DFT results

With r²SCAN, we obtain for CaCr2Se4 (P2/m) a largest spin moment on one atom of 3.091 μB.
With PET-MAD-S 1.6 (machine-learned potential), we obtain for Rb2AuCl (R-3m) a shear modulus (Hill average) of 7.24 GPa, a Young's modulus (Hill average) of 18.34 GPa, an elastic constant C11 of 21.79 GPa, an elastic constant C12 of 6.06 GPa, an elastic constant C13 of 10.64 GPa and an elastic constant C33 of 19.81 GPa.